{"compound": "VPtS2Se2", "space_group": "C2/m", "system": "sheet, 1L nanosheet", "method": "rVV10", "formation energy [eV per atom]": -0.49}
{"compound": "Sr2HfPtO6", "space_group": "C2/m", "method": "HISS", "theoretical widest gap near the Fermi level [eV]": 4.453, "theoretical gap between filled and empty levels [eV]": 4.453}
{"compound": "Mn3Co8Si5", "space_group": "Pm-3m", "method": "r2SCAN", "density of states within about 0.4 eV of the Fermi level [states/eV per atom]": 0.228, "spin polarisation near the Fermi level [%]": 88.26, "largest spin moment on one atom [μB]": 3.272}
{"compound": "LaIr2GeP", "space_group": "P4/nmm", "system": "(100) slab, 4.1 Å thick film", "method": "HISS+SOC", "remark": "doubtful", "density of states within about 0.2 eV of the Fermi level [states/eV per atom]": 0.527}
{"compound": "RbLi2F3", "space_group": "Immm", "system": "(100) slab, 7.7 Å thick film", "method": "r²SCAN+SOC", "electron affinity [eV]": 0.51}
{"compound": "CuInSn2", "space_group": "P4/mmm", "system": "(110) slab, 6.8 Å thick film", "method": "AM05", "density of states within about 0.2 eV of the Fermi level [states/eV per atom]": 0.309}
{"compound": "Pb2CGe", "space_group": "R3m", "system": "(11-20) slab, 6.1 Å thick film", "method": "r2SCAN", "mean distance to the nearest neighbour [Å]": 2.193, "distance between the film's outermost nuclei [Å]": 5.452, "shortest distance between two atoms [Å]": 1.294}
{"compound": "Fe2Co3Pt4", "space_group": "C2/m", "system": "(001) surface, 7.5 Å film", "method": "PBEsol", "work function [eV]": 4.62}